DFT results

With r2SCAN meta-GGA, we obtain for Ti5Ga in Cmmm a density of states within about 0.2 eV of the Fermi energy of 1.145 states/eV per atom.

With r2SCAN meta-GGA, we obtain for Ru7RhNi2 in P3m1 a density of states within about 0.2 eV of the Fermi energy of 0.944 states/eV per atom.

Calculations on Ba2In5Al3 in P-4m2 with DFT-LDA (remark: doubtful) yield a density of states within about 0.2 eV of the Fermi energy of 0.300 states/eV per atom.

With r2SCAN meta-GGA, we obtain for ZrS in P4/nmm (-1.5% (110) biaxial strain) a density of states within about 0.2 eV of the Fermi energy of 0.633 states/eV per atom, a ⟨vF⟩ of 4.902 10⁵ m/s, an energy difference ΔE with respect to the unstrained lattice of 8.182 meV atom⁻¹ and a mean in-plane normal stress in the tension-positive convention of -4.981 GPa.

With DFT (PBEsol), we obtain for AuCuZn2 in Pmmn (-2.4% (001) biaxial strain, out-of-plane dimension fixed) a density of states within about 0.2 eV of the Fermi energy of 0.285 states/eV per atom, an energy difference ΔE with respect to the unstrained lattice of 15.61 meV atom⁻¹ and a mean in-plane normal stress in the tension-positive convention of -7.817 GPa.

With HSE03, we obtain for BaYCu2Pb2 in P-3m1 a density of states within about 0.2 eV of the Fermi energy of 0.389 states/eV per atom.

With r2SCAN meta-GGA, we obtain for RhCo6 in C2/m a density of states within about 0.2 eV of the Fermi energy of 0.773 states/eV per atom, a spin polarization near EF of -60.70 % and a largest local magnetic moment (spin contribution) of 1.947 Bohr magnetons.

With DFT (PBEsol), we obtain for Pt6ZnSb in P4/mmm (+2.4% (001) biaxial strain, out-of-plane dimension fixed) a density of states within about 0.2 eV of the Fermi energy of 0.582 states/eV per atom, an energy difference ΔE with respect to the unstrained lattice of 26.04 meV atom⁻¹ and a mean in-plane normal stress in the tension-positive convention of 10.56 GPa.

With v2-sregTM, we obtain for Ti3NbMn4 in Pmmm (+4.5% shear strain between [010] and [100]) a density of states within about 0.2 eV of the Fermi energy of 0.992 states/eV per atom.

Calculations on MnCdS2 in P-4m2 (lattice parameters set to MnCoS2 values) with rMGGAC yield a density of states within about 0.2 eV of the Fermi energy of 0.090 states/eV per atom, a spin polarization near EF of -39.79 % and a largest local magnetic moment (spin contribution) of 4.159 Bohr magnetons.

Calculations on CaSn2Bi2 in R-3m (-3% (10-10) biaxial strain) with BEEF-vdW yield a density of states within about 0.2 eV of the Fermi energy of 0.093 states/eV per atom.

Calculations on Ta2Ru in C2/m with HSE06 hybrid DFT yield a density of states within about 0.2 eV of the Fermi energy of 0.490 states/eV per atom.

Calculations on Zr2Ti2Hg in Cmmm with DFT (PBEsol) yield a density of states within about 0.2 eV of the Fermi energy of 1.138 states/eV per atom, a G_Hill of 35.56 GPa, a VRH Young's modulus of 96.09 GPa, a Poisson's ratio (Hill) of 0.351, a longitudinal sound velocity vl (polycrystalline) of 4.353 km/s and a speed of sound (shear waves, polycrystal) of 2.085 km/s.

Calculations on TiZn7 in Fm-3m with AM05 yield a density of states within about 0.2 eV of the Fermi energy of 0.676 states/eV per atom.

With DFT (PBEsol), we obtain for purple plague (AuAl2) a density of states within about 0.2 eV of the Fermi energy of 0.303 states/eV per atom and a ⟨vF⟩ of 10.98 10⁵ m/s.

Calculations on FeB-type TiSi in Pnma (+2.25% shear strain between [001] and [010]) with DFT (PBEsol) yield a density of states within about 0.2 eV of the Fermi energy of 0.300 states/eV per atom, an energy difference ΔE with respect to the unstrained lattice of 2.270 meV atom⁻¹ and a shearing stress (τ) of 2.220 GPa.

Calculations on rock-salt TiC in Fm-3m (+1% uniaxial strain along [110], other dimensions held) with HSE06 hybrid DFT yield a density of states within about 0.2 eV of the Fermi energy of 0.093 states/eV per atom.

Calculations on MgZrPdZn in F-43m with M06-SX yield a density of states within about 0.2 eV of the Fermi energy of 0.329 states/eV per atom and a ⟨vF⟩ of 6.035 10⁵ m/s.

With HSE06 hybrid DFT, we obtain for AuRh7 in Fm-3m (+2.4% strain along the [110] axis, no transverse cell relaxation) a density of states within about 0.2 eV of the Fermi energy of 1.081 states/eV per atom, an energy difference ΔE with respect to the unstrained lattice of 9.728 meV atom⁻¹ and a uniaxial normal stress (compression negative) of 8.893 GPa.

Calculations on Zr2V2C3N in R-3m (on the lattice of Ti2V2C3N) with r2SCAN meta-GGA yield a density of states within about 0.2 eV of the Fermi energy of 0.366 states/eV per atom, a G_Hill of 233.4 GPa, a VRH Young's modulus of 599.2 GPa, a c11 of 744.7 GPa, a c12 of 239.8 GPa and a c13 of 379.4 GPa.

Calculations on Ba2CuP2 in Cmc21 with MS-B86bl yield a density of states within about 0.2 eV of the Fermi energy of 0.583 states/eV per atom.

Calculations on Sn6GeSi3 in R3m (+3% (0001) biaxial strain) with DFT (PBEsol) (remark: doubtful: the k-mesh, or the interpolation on it, may be too coarse) yield a density of states within about 0.2 eV of the Fermi energy of 0.107 states/eV per atom.

Calculations on Ta3VIr2 in Fmm2 (lattice parameters set to Ta3VCo2 values) with DFT-LDA yield a density of states within about 0.2 eV of the Fermi energy of 0.742 states/eV per atom.

Calculations on VGe2 in I4/mmm with r²SCAN+D3(BJ) yield a density of states within about 0.2 eV of the Fermi energy of 0.398 states/eV per atom and a ⟨vF⟩ of 5.242 10⁵ m/s.

Calculations on Zr2C in P-3m1 (lattice parameters set to Ti2C values) with OFR2 yield a density of states within about 0.2 eV of the Fermi energy of 0.693 states/eV per atom and a ⟨vF⟩ of 3.812 10⁵ m/s.

Calculations on YCo2NiGa4 in R-3m with DFT (PBEsol) yield a density of states within about 0.2 eV of the Fermi energy of 0.573 states/eV per atom, a G_Hill of 54.40 GPa, a VRH Young's modulus of 142.3 GPa, a c11 of 245.7 GPa, a c12 of 101.7 GPa and a c13 of 70.08 GPa.

Calculations on La2Ru4GeSb3 in P-4m2 with HSE06 hybrid DFT (remark: doubtful) yield a density of states within about 0.2 eV of the Fermi energy of 0.549 states/eV per atom.

Calculations on CeCoSb2 in P4/nmm (+0.8% (110) biaxial strain) with DFT (PBEsol) yield a density of states within about 0.2 eV of the Fermi energy of 1.032 states/eV per atom, a spin polarization near EF of -11.27 %, a largest local magnetic moment (spin contribution) of 1.013 Bohr magnetons, an energy difference ΔE with respect to the unstrained lattice of 1.402 meV atom⁻¹ and a mean in-plane normal stress in the tension-positive convention of 1.362 GPa.

Calculations on FePd3Au in Cmcm (on the lattice of FePd3Cu) with r2SCAN meta-GGA yield a density of states within about 0.2 eV of the Fermi energy of 0.468 states/eV per atom, a spin polarization near EF of -42.75 % and a largest local magnetic moment (spin contribution) of 3.491 Bohr magnetons.

Calculations on Y3RuGa3Ge2 in P-62m with r2SCAN meta-GGA yield a density of states within about 0.2 eV of the Fermi energy of 0.286 states/eV per atom.

Calculations on MnAu3Cd in P21/m with HISS yield a density of states within about 0.2 eV of the Fermi energy of 0.249 states/eV per atom, a spin polarization near EF of -8.38 % and a largest local magnetic moment (spin contribution) of 4.607 Bohr magnetons.

With AM05, we obtain for Sc2HfN3 in P-3m1 a density of states within about 0.2 eV of the Fermi energy of 0.181 states/eV per atom.